crystal  symmetry  system  expt.  functional  remark  result
AlScGa₆O₁₂  R3̄, No. 148  -  -  WC  -  electron effective mass 0.27 m_e
ordered Y₃Al₀.₅Ga₀.₅N  Fm3̄m, No. 225  +2.25% shear deformation between [110] and [001]  -  hybrid DFT (HSE06)  -  density of states within about 0.2 eV of the Fermi energy 0.344 states/eV per atom; total energy per atom referenced to zero strain 2.390 meV per atom; shearing stress 1.588 GPa
Ru₆WNbSi₄  I4/mmm, No. 139  -1% uniaxial deformation along [001]  -  PET-OMAD-S (machine-learned potential)  -  lowest zone-center optical phonon frequency (negative if imaginary) 66.95 cm⁻¹
HfInPd₂  P4/mmm, No. 123  in the Pd₂InAl lattice  unstrained HfInPd2 (Heusler, Fm-3m): band gap 0 eV (a metal, no gap)  TPSS  -  theoretical band-gap energy 0.00 eV
Cd2SnSe2S2  Fmm2  -  -  hybrid DFT (HSE06)  doubtful: it includes the strain energy of another functional's geometry  Cd₂SnSe₄–Cd₂SnS₄ mixing energy (I4̄2m endmembers as reference) 1.403 meV per atom
AlIn₆Sb₇  R3m, No. 160  -  -  hybrid DFT (HSE06)  -  theoretical band-gap energy 0.52 eV
ordered Al₀.₅In₀.₅O  I4mm, No. 107  -2% uniaxial deformation along [110]  -  r2SCAN+D4  -  V/N 14.7 A^3/atom
Zn₂Ni₂PtCoTi₂  C222, No. 21  -  -  revTPSS  doubtful: it includes the strain energy of another functional's geometry  enthalpy of formation -0.50 eV atom⁻¹
LaSr  P6̄m2, No. 187  -  -  DFT-PBEsol  -  Debye characteristic temperature from elastic data 143.8 K
KLi2Sb  Fm-3m  -  -  DFT (r2SCAN)  -  electron effective mass 0.47 m_e
Al₃Cu₃SiSe₈  P4̄, No. 81  -  -  DFT-PBEsol  -  V/N 21.8 A^3/atom
Ge4Se3Te  Cmmm  -  -  DFT (LDA)  without LO-TO splitting  highest optical phonon frequency at Γ 192 cm⁻¹